[r²SCAN] Sc2Zr3C4 (scandium zirconium carbide) [C2/m]: density of states within about 0.4 eV of the Fermi level = 0.357 states/eV per atom
[r²SCAN] Au4SnSiSb2 [Imma]: volume = 21.7 Å³ per atom
[PBEsol+D3] Mg2AgInSe4 [I-42m], Au substituting for Mg, 6.25% Au (remark: doubtful: the moment doesn't fit the electron count, so bands are partly filled on this k-mesh): net spin moment of the cell = 0.735 μB, largest spin moment on one atom = 0.154 μB
[DFT-LDA] In4SbSe3 (100) [I4/mmm], slab thickness = 8.8 Å: work function = 4.55 eV